[optB88-vdW//rev-vdW-DF2] reaction Ru(cymene)* + O* → Ru* + cyclo[C(CH(CH3)2)CHCHC(CH3)(O)CHCH]* on Ru(10-11), cymene: p-cymene (remark: the same calculation in rev-vdW-DF2 missed its lab check; the saddle is only one stage's, and another may be higher; DFT didn't follow the whole path): E_a relative to separately adsorbed reactants = 2.47 eV
[RPBE//rev-vdW-DF2] Langmuir–Hinshelwood step CH3OH* + Cl* → CH3O* + HCl* on the (111) surface of Rh precovered with 6.0 Cl per nm², slab area 1.01 × 10⁻¹⁴ cm² per cell: E_a relative to separately adsorbed reactants = 1.48 eV, reverse reaction barrier with respect to separately adsorbed products = 0.32 eV
[rev-vdW-DF2] acac* + NH3* → Hacac* + NH2* on Mo(321), Hacac: acetylacetone (enol), acac: acetylacetonate (remark: this method missed its lab check): E_a relative to separately adsorbed reactants = 0.89 eV
[RPBE//rev-vdW-DF2] the reaction IrF6* + BH2* → IrF5* + BH2F* on Ir(111) (remark: a reactant or product has no intact minimum; further bonds break past the saddle): E_a relative to separately adsorbed reactants = 0.29 eV